r2SCAN run on Ge-III(001) slab, 10.5 Å layer with hydrogen surface passivation (remark: doubtful: it includes the strain energy of another functional's geometry) finished: surface energy γ relative to the bulk crystal and gas-phase H2 = 0.444 J/m^2
r2SCAN+D3(BJ) run on Ga2SeS [P3m1, #156], 2D slab, 3L (remark: doubtful) finished: EA = 4.16 eV
PBEsol run on chalcopyrite Ga2PAs [I-42d, #122] (remark: doubtful) finished: average high-frequency dielectric constant = 12.07, long-wavelength index of refraction (isotropic average) = 3.474
HSE06 run on AgBiO2 (silver bismuth oxide) [C2/m, #12], (010) facet, 7.1-Å-thick slab finished: theoretical minimum vertical band gap = 2.815 eV
PBEsol run on CuPt-ordered GaAlAs2 [R3m, #160] finished: theoretical band gap Eg = 0.82 eV
r2SCAN run on HfZrN2 (hafnium zirconium nitride) [P-3m1, #164], hafnium-site titanium, 1/8 substitution finished: density of electronic states g(E) within roughly 0.4 eV on either side of the Fermi level = 0.254 states/eV per atom
PET-OMat-S (machine-learned potential) run on Ca2MgCdN2I2 [Cmm2] finished: G_Hill = 11.10 GPa, Hill-averaged Young's modulus = 30.40 GPa, highest zone-center phonon frequency of the computed cell = 513.1 cm^-1, mixing energy relative to Mg3CdN2I2 and Ca3CdN2I2 in the Cmm2 structure = 22.90 meV per atom
PBE0 run on ZrTiGe2O8 [Immm, #71] finished: theoretical largest energy gap near the Fermi level = 3.865 eV, theoretical HOMO-LUMO gap = 3.865 eV
PBE+D3 run on SiO2, (001) film, about 9 Å thick, with Se for the outermost O finished: EA = 4.06 eV
TPSS run on ilmenite-type LiTaO3 [R-3], neutral Li interstitial, 40-atom cell, from the pure elements (remark: doubtful: it includes the strain energy of another functional's geometry) finished: ΔEf = -0.03 eV
LDA run on Ag, (0001) slab, around 14 Å in thickness finished: density of electronic states g(E) within roughly 0.2 eV on either side of the Fermi level = 0.306 states/eV per atom
PBEsol+U run on K2NiF4-type Sr2CrO4 finished: net magnetic moment μ = 0.29 μB per atom
r2SCAN run on GeSi3 [P-4m2, #115], silicon-site boron (next to 4 Si), 1/24 substitution (remark: doubtful) finished: ΔE_sub = 0.67 eV
HSE06@PBE run on In3P2As [Imm2], (100) surface, 6.3 Å film finished: theoretical minimum vertical band gap = 1.528 eV
SevenNet-l3i5+D3(BJ) (machine-learned potential) run on YInH6O6 [P-6] finished: volume = 8.6 Å3/atom
GW (G₀W₀@PBE) run on HfZrSiGeO8 [I-4] finished: theoretical band gap Eg = 5.95 eV
HSE06@PBE run on ZnH2O2, neutral oxygen vacancy in a sheet, 35 atoms per supercell finished: theoretical largest energy gap near the Fermi level = 3.913 eV, theoretical HOMO-LUMO gap = 3.913 eV
MACE-MPA-0+D3(BJ) (machine-learned potential) run on BiSbTe3 [R3m, #160], antimony-site germanium, 1/7 substitution finished: ΔE_sub = 0.08 eV
optB88-vdW run on Ir2B3 [C2/m], (100) surface, 15.7 Å film finished: work function = 5.28 eV
HSE06@PBE run on Mg3Cd3S3Te2Se(10-10) slab [P31m, #157], 19.5-Å-thick slab finished: VBM depth below vacuum = 6.40 eV
MS2 run on TaWGeSi3 [Amm2, #38] finished: density of electronic states g(E) within roughly 0.2 eV on either side of the Fermi level = 0.241 states/eV per atom
PET-MAD-S 1.6+D3(BJ) (machine-learned potential) run on laitakarite (Bi4Se3) [R-3m], neutral Bi vacancy (next to 3 Bi and 3 Se), under +0.8% of biaxial strain in the (0001) plane, 28-atom cell, Bi-rich finished: ΔEf = 1.51 eV
PBEsol run on TiIrO4 (titanium iridium oxide) [P21/c, #14], (010) facet, 9.2-Å-thick slab finished: density of electronic states g(E) within roughly 0.2 eV on either side of the Fermi level = 0.498 states/eV per atom
PBEsol run on K4MgNi3F12 (potassium magnesium nickel fluoride) [Im-3m, #229] (remark: not the ground state) finished: volume = 12.8 Å3/atom